Fe6Al2B (P-62m) by MS-B86bl (remark: doubtful: it includes the strain energy of another functional's geometry) => formation energy -0.2 eV/atom
ordered W₀.₅Mo₀.₅Pt (Pm, monoclinic), Re_Mo defect (next to 2 Mo, 8 Pt and 2 W), 1/8 substitution by MS1 (remark: doubtful: it includes the strain energy of another functional's geometry) => substitution energy 0.3 eV